Calculated properties

Calculations on a sulfur substitutional on phosphorus (S_{P}) in CaFeIrP2 (I-4m2) (site fraction 1/10) with r2SCAN+SOC yield a density of electronic states g(E) within roughly 0.4 eV on either side of the Fermi level of 0.407 states/eV per atom.
Calculations on an aluminum substitutional on platinum (Al_{Pt}) in LaPtAs (P6_3/mmc) (site fraction 1/8) with GGA-PBEsol yield a density of electronic states g(E) within roughly 0.4 eV on either side of the Fermi level of 0.514 states/eV per atom.